DFT results

Crystal & Symmetry & Functional & Calculated least direct gap [eV] \\
\hline
tetragonal SnN$_2$H$_2$ & I$\bar{4}$2d & DFT-HSE06 & 3.02 \\